{"formula": "K3WO4F", "sg": "P-43m", "xc": "TASK", "remark": "doubtful", "orientationally averaged effective hole mass (harmonic average) [m_e]": 8.693}
{"formula": "triclinic Ti₃ZrB₂", "sg": "No. 2", "case": "under biaxial strain of +1.5% in the (100) plane", "xc": "PET-MAD-S 1.6 (machine-learned potential)", "E_strain [meV/atom]": 5.370, "average in-plane stress (σxx + σyy)/2 (tensile > 0) [GPa]": 4.003}
{"formula": "cubic Co₂Ni", "sg": "No. 227", "xc": "BEEF-vdW", "net magnetic moment μ [μB/atom]": 1.37}
{"formula": "V2SSe3", "sg": "Pmn21", "case": "-1.5% biaxial strain in the (001) plane", "xc": "HSE06", "calculated band gap [eV]": 0.00}
{"formula": "monoclinic Sn₂Zn₂Rb₃Cs", "sg": "No. 6", "xc": "GGA-PBEsol", "ΔEf [eV atom⁻¹]": -0.15}
{"formula": "Pb4CdTe5", "sg": "I4/mmm", "xc": "PET-OMAD-S (machine-learned potential)", "ΔEf [eV atom⁻¹]": -0.34}
{"formula": "cubic CoPtZrHf", "sg": "No. 216", "xc": "HSE06", "atomic volume [Å3/atom]": 17.8}
{"formula": "tetragonal Hf₂Ca₃Se₇", "sg": "No. 139", "xc": "PET-OMat-S (machine-learned potential)", "lowest zone-center optical phonon frequency (negative if imaginary) [cm⁻¹]": -118.4}
{"formula": "tetragonal Ru₃Ti₅", "sg": "No. 123", "case": "under biaxial strain of +2.4% in the (100) plane", "xc": "PET-OMat-S (machine-learned potential)", "E_strain [meV/atom]": 17.92, "average in-plane stress (σxx + σyy)/2 (tensile > 0) [GPa]": 7.643}
{"formula": "tetragonal GaNiZr₄", "sg": "No. 124", "case": "pressurized to 6 GPa", "xc": "GGA-PBEsol", "R at 589 nm [%]": 62.47, "real refractive index (589 nm)": 2.534, "optical constant k at λ = 589 nm": 3.810, "real refractive index (193 nm)": 1.522, "optical constant k at λ = 193 nm": 2.190}
{"formula": "triclinic C₁₀H₆Te₂", "sg": "No. 2", "case": "under biaxial strain of -2.4% in the (001) plane", "xc": "r²SCAN+D4+SOC", "orientationally averaged effective hole mass (harmonic average) [m_e]": 1.710}
{"formula": "Pt2Cu2Al", "sg": "R-3m", "xc": "r²SCAN", "stiffness matrix element C33 [GPa]": 312.3, "stiffness matrix element C44 [GPa]": 44.93, "νH": 0.346, "longitudinal sound velocity vl (polycrystalline) [km/s]": 4.603, "polycrystalline shear wave velocity [km/s]": 2.236, "Debye temperature ΘD from the average sound velocity [K]": 311.9}